Computed values

[r²SCAN] (100) orthorhombic NaAu₂Ga surface in Pnma, orthorhombic: work function = 3.0 eV
[r²SCAN] monoclinic BaPt₄As₆ in C2/c, monoclinic: formation energy = -0.8 eV per atom
[r²SCAN] stannite Cu2MnSnS4 in I-42m: volume = 20 Å³ per atom
[r²SCAN] PaN in Fm-3m: volume = 15 Å³ per atom
[Meep, on r2SCAN with the gap of HSE06] monoclinic CuMgO₂ in C2/m, monoclinic: wire-grid extinction ratio at 248 nm = 7.6 dB, wire-grid transmittance at 248 nm = 72 %
[HSE06] trigonal Nd₂O₂S in P3̄m1, trigonal: density = 6.31 g/cm³, energy above competing phases = -119 meV/atom; vs experiment: density 6.22 g/cm³
[r²SCAN] monoclinic LiAu₃Cd in C2/c, monoclinic: volume = 17 Å³ per atom
[vdW-DF3-opt2] Ta2Te in P4/nmm: formation energy = -0.2 eV per atom
[r²SCAN] triclinic Cu₂ZnSiSe₃S in P1, triclinic, temperature: 300: lattice thermal conductivity along c at 300 K by the Boltzmann equation in r2SCAN = 4.33 W/(m K)
[r²SCAN] Fe5B3 in I4/mcm: magnetic moment = 1.5 μB per atom
[r²SCAN] CaBiTaO5 in P21, (001) surface: ionization energy = 5.0 eV
[r2SCAN+rVV10] Ge2SeS in Pmc21: bulk modulus = 30 GPa
[HSE06] CaMn2F10 in C2: volume = 15 Å³ per atom
[r²SCAN] Pt5GaP in P4/mmm: magnetic moment = 0.0 μB per atom
[Meep, on r2SCAN with the gap of HSE06] tetragonal AgReF₆ in P4₂/mcm, tetragonal: wire-grid extinction ratio at 193 nm = 10.6 dB, wire-grid transmittance at 193 nm = 54 %
[r2SCAN+U] Na2MnGeO4 in Pc: largest atomic moment = 4.04 μB, magnetisation = 0.00 T, lead of parallel spins over the best other order = -1 meV per magnetic atom
[a calculation of effective masses (r2SCAN on HSE06's structure, without spin-orbit coupling)] cubic ordered CdSe₀.₈₇₅S₀.₁₂₅ in F4̄3m, cubic: distance from the electrons' edge to the other spin's = 0.00 eV, electrons' distance to the next band at their edge = 1.74 eV, holes' least distance to the next band, among the states near their edge = 0.00 eV, hole mass in the lightest direction = 0.79 mₑ, hole mass in the heaviest direction = 0.79 mₑ, distance from the holes' edge to the other spin's = 0.00 eV
[an independent-particle absorption spectrum (r2SCAN, shifted to HSE06's gap)] Cu2GaAlSe4 in I-4: long-wave birefringence by independent particles = 0.010, spread of the onset of absorption between polarisations = 0.12 eV, long-wave refractive index by independent particles = 2.68, electronic permittivity by independent particles = 7.18, calculated height of the onset of absorption above the band gap = 0.11 eV; vs experiment: CuAl0.5Ga0.5Se2 (alloy, I-42d): electronic permittivity 5.44 (single crystal, along c, from reflectivity at 3000-4000 cm-1, infrared reflectivity)
[Boltzmann equation in r2SCAN, with Ga's mass set to 114.8] PdGa2 in Fm-3m, temperature: 300, mass of: Ga, mass: 114.8: mean width of the phonons, as a share of their frequency, at 300 K by the Boltzmann equation in r2SCAN, with one element's mass changed = 4.91 %, share of the lattice thermal conductivity that is tunnelling between modes at 300 K by the Boltzmann equation in r2SCAN, with one element's mass changed = 7.25 %, share of the heat-carrying phonons' scattering that is by four-phonon collisions at 300 K by the Boltzmann equation in r2SCAN, with one element's mass changed = 22.3 %, free path beyond which half of the heat is carried at 300 K by the Boltzmann equation in r2SCAN, with one element's mass changed = 4.0 nm
[r²SCAN] monoclinic Cr₃Se₄: shear modulus = 36 GPa, Young's modulus = 93 GPa
[r²SCAN] cubic Laves phase GdRh₂: density = 11.33 g/cm³, energy above competing phases = -101 meV/atom, cohesive energy = 5.70 eV/atom, states at Fermi level = 0.48 per eV per atom
[linear response in PBEsol] cubic Laves phase LaAl₂: electron-phonon coupling λ = 0.62
[TASK] cubic Y₃InO₆ in Ia3̄, cubic: calculated excess of the least direct gap over the band gap in TASK = 0.07 eV
[r²SCAN] tetragonal MgPd₅Te in P4/mmm, tetragonal: bulk modulus = 135 GPa
[r2SCAN+rVV10] Li4Pt3Zn2 in Cccm, (110) surface: surface energy = 1.1 J/m²
[r²SCAN] rhombohedral Ni₃C in R3̄c, rhombohedral: calculated band gap = 0.0 eV
[HSE06] Mg2ZnAs2 in P3m1, temperature: 300: lattice thermal conductivity in its best direction at 300 K by the Boltzmann equation in HSE06 = 1.99 W/(m K), mean lattice thermal conductivity with one isotope of each element at 300 K by the Boltzmann equation in HSE06 = 1.75 W/(m K), share of the heat-carrying phonons' scattering that is by four-phonon collisions at 300 K by the Boltzmann equation in HSE06 = 11.9 %, free path beyond which half of the heat is carried at 300 K by the Boltzmann equation in HSE06 = 7.7 nm, lattice thermal conductivity along a at 300 K by the Boltzmann equation in HSE06 = 1.99 W/(m K), lattice thermal conductivity along b at 300 K by the Boltzmann equation in HSE06 = 1.99 W/(m K)
[r2SCAN+rVV10] cubic ordered Mg₀.₂₅Cd₀.₇₅Te in P4̄3m, cubic: formation energy = -0.6 eV per atom
[MPB, on r2SCAN with the gap of HSE06] SrLaMgTaO6 in Pc: shortest wavelength at which a waveguide's dispersion is anomalous = 572 nm
[r²SCAN] tetragonal Ga₂TeS₂ in I4₁md, tetragonal: lattice thermal conductivity along a at 300 K by the Boltzmann equation in r2SCAN = 4.31 W/(m K), lattice thermal conductivity along b at 300 K by the Boltzmann equation in r2SCAN = 4.31 W/(m K), lattice thermal conductivity along c at 300 K by the Boltzmann equation in r2SCAN = 4.51 W/(m K), free path beyond which half of the heat is carried at 300 K by the Boltzmann equation in r2SCAN = 221.9 nm, mean lattice thermal conductivity with one isotope of each element at 300 K by the Boltzmann equation in r2SCAN = 4.45 W/(m K), share of the heat-carrying phonons' scattering that is by four-phonon collisions at 300 K by the Boltzmann equation in r2SCAN = 11.0 %
[r²SCAN] (101) orthorhombic In₃VO₇ surface in Cmcm, orthorhombic: surface energy = 0.8 J/m²
[r²SCAN] alpha-Zr(SO₄)₂: formation energy = -2.0 eV per atom; vs experiment: formation enthalpy -2217.1 kJ/mol, or -2.089 eV/atom (298 K)